Computed values

According to DFT (PBEsol), WCrFe [Imma] has a volume of 12.2 Å³ per atom. At the rev-vdW-DF2 level, TiReS₄ [P3̄m1] shows a volume of 18.4 Å³ per atom.